SnZrHf$_{2}$S$_{7}$Te [Cm, monoclinic], 1/1 SL / rev-vdW-DF2 / atomic volume: 24 Å³ per atom
CuCo$_{4}$Fe$_{3}$ [P4/mmm, tetragonal] / DFT-LDA / DOS within ~0.4 eV of E$_{F}$: 0.821 states/eV per atom / spin polarization near the Fermi level: -31.83 % / maximum site-projected spin moment: 2.627 μ_B
ScGaNb2O8 [P2], 1 + 1 superlattice / HSE / mean nearest-neighbour (NN) distance of scandium for a coordination number of 6: 2.105 angstrom / mean nearest-neighbour (NN) distance of gallium for a coordination number of 6: 2.017 angstrom
PdV$_{2}$ [P4/nmm, tetragonal] / PET-OMat-S (machine-learned potential) / atomic volume: 14 Å³ per atom
Sr2CeZrN4 [P2/c], 2 + 2 superlattice / r²SCAN / atomic volume: 16 Å³ per atom
Pt$_{2}$W [Immm, orthorhombic] / revTPSS / DOS within ~0.4 eV of E$_{F}$: 0.528 states/eV per atom
MnP-type PdGe / HSE / DOS within ~0.4 eV of E$_{F}$: 0.213 states/eV per atom
Ni$_{3}$Cu$_{3}$Ta$_{2}$ [P-6m2, hexagonal] / EAM (force field) / atomic volume: 12 Å³ per atom
Ga$_{3}$Al$_{3}$Pt$_{2}$Co$_{4}$ [Pmmm, orthorhombic], 1/1 SL / r²SCAN / volumetric mass density: 10.18 g/cm3 / average nearest-neighbor distance: 2.498 angstrom / lattice parameter a: 2.791 angstrom / lattice parameter b: 5.572 angstrom / lattice constant c: 9.609 angstrom / mean nearest-neighbour (NN) distance of gallium for a coordination number of 13: 2.651 angstrom
RuSiTe4 [P21/c], 1 + 1 superlattice / MS2 / calculated band gap E$_{g}$: 0.0 eV
BaCo3Pb2 [P6/mmm] / GGA-PBEsol (remark: doubtful) / spin polarization near the Fermi level: -32.45 % / maximum site-projected spin moment: 0.336 μ_B
AlPtCoTi [Pmma, orthorhombic] / r²SCAN / enthalpy of formation: -0.6 eV/atom
zincblende AlN / GGA-PBEsol / mean high-frequency relative permittivity: 4.638 / static refractive index n(0) averaged over directions: 2.154 / signed birefringence (n$_{ε}$ − n$_{ω}$): 0.000; vs measured: electronic permittivity 4.2 (zinc blende); AlN (wurtzite, P63mc): refractive index 2.15 (300 K, infrared)
Fe3Ru [P63/mmc] / SevenNet-0 (machine-learned potential) / Hill shear modulus: 40.82 GPa / E$_{Hill}$: 111.6 GPa / elastic tensor component C$_{11}$: 205.6 GPa / elastic tensor component C$_{12}$: 137.5 GPa / elastic tensor component C$_{13}$: 97.17 GPa / elastic tensor component C$_{33}$: 195.1 GPa
TiHfGe [P4/nmm, tetragonal] / r²SCAN / atomic volume: 18 Å³ per atom
W$_{3}$Ge [Pm-3n, cubic] / r2SCAN-L (remark: doubtful: it includes the strain energy of another functional's geometry) / enthalpy of formation: 0.2 eV/atom
xenotime-type DyAsO$_{4}$ / HSEsol / maximum site-projected spin moment: 4.942 μ_B
Ir$_{6}$FeCr [P4/mmm, tetragonal], 1/1 SL / optPBE-vdW (remark: doubtful) / E$_{MCA}$ (positive: easy axis, negative: easy plane): -0.203 meV/atom / K$_{u}$: -2.309 MJ/m³
Hf2ZrN [Cmmm] / HISS / atomic volume: 18 Å³ per atom
AgRhW$_{2}$ [P4/mmm, tetragonal] / PET-MAD-S 1.6 (machine-learned potential) / bulk elastic modulus: 229 GPa
VNbLaSi$_{2}$C [P4/mmm, tetragonal], 1/1 SL / GGA-PBEsol / enthalpy of formation: -0.6 eV/atom
LaAgCdP2 [P3m1] / HSE / electron effective mass: 0.38 m₀
NbB$_{2}$ [R-3m, rhombohedral] / MGGAC / DOS within ~0.4 eV of E$_{F}$: 0.138 states/eV per atom
Ba$_{2}$CPNI$_{2}$ [Cm, monoclinic] / DFT-LDA / atomic volume: 32 Å³ per atom